Ca2Pd2AgAu5 in P4/mbm by DFT-r2SCAN => formation energy from the elements -0.53 eV atom⁻¹
Pt₂La₂Te in P4/mbm, no. 127 by r2SCAN+rVV10 => formation energy from the elements -1.34 eV atom⁻¹
CuMnS2 in R3m by DFT-r2SCAN => formation energy from the elements -0.68 eV atom⁻¹
GaLuSe₂ in R3̄m, no. 166 by r2SCAN+rVV10 => formation energy from the elements -1.34 eV atom⁻¹
BiYbSr₂Na₃As₂ in Amm2, no. 38 by r2SCAN+rVV10 => formation energy from the elements -0.95 eV atom⁻¹
CuRh₃Ti₂ in P3̄m1, no. 164 by DFT-r2SCAN => formation energy from the elements -0.72 eV atom⁻¹
RuHfGe in P6̄2m, no. 189 by DFT-r2SCAN => formation energy from the elements -0.79 eV atom⁻¹
YPd2In in P63/mmc by DFT-r2SCAN => formation energy from the elements -0.88 eV atom⁻¹
SnAlY₂C in P4/mmm, no. 123 by DFT-r2SCAN => formation energy from the elements -0.57 eV atom⁻¹
C12H12N2O8U in P-1 by r2SCAN+rVV10 => formation energy from the elements -0.71 eV atom⁻¹
HfCdTeO₆ in P3̄1c, no. 163 by DFT-r2SCAN => formation energy from the elements -2.02 eV atom⁻¹
K₃HTe in Pm3̄m, no. 221 by r2SCAN+rVV10 => formation energy from the elements -0.88 eV atom⁻¹
CuIrRhSi in F4̄3m, no. 216 by DFT-r2SCAN => formation energy from the elements -0.47 eV atom⁻¹
GaFeSrP in P4/nmm, no. 129 by DFT-r2SCAN => formation energy from the elements -0.60 eV atom⁻¹
Pd₆Ca₂BAs in Pmmn, no. 59 by DFT-r2SCAN => formation energy from the elements -0.67 eV atom⁻¹
Y2Pt5Cu2Zn in P4/mbm by DFT-r2SCAN => formation energy from the elements -0.84 eV atom⁻¹